{"formula": "non-crystalline InGaZnO₄ formed by cooling at 270 kelvin per picosecond", "case": "Ga atom (bonded to 5 O; to 4 O without the defect; 3.24 Å from the defect) at interstitial H (charge -1; as a hydroxyl; nearest metals Zn at 2.3 Å, In at 2.5 Å, In at 2.6 Å, In at 2.7 Å and In at 2.9 Å)", "xc": "HSE06 on r2SCAN geometries", "remark": "such values missed their lab check; a learned potential made the glass; metals trap two of the electrons, and in HSE06 such forms are almost never as stable as charge +1", "⁷¹Ga quadrupolar coupling constant C_Q [MHz]": -23.9}